1. Zr2IrNi3Si4 [P-4m2], neutral H interstitial, 40-atom host supercell: r2SCAN+SOC density of states within about 0.4 eV of the Fermi level 0.387 states/eV per atom
2. YRuPdSi2 [I-4m2], neutral H interstitial, 25-atom host supercell: HSEsol density of states within about 0.4 eV of the Fermi level 0.299 states/eV per atom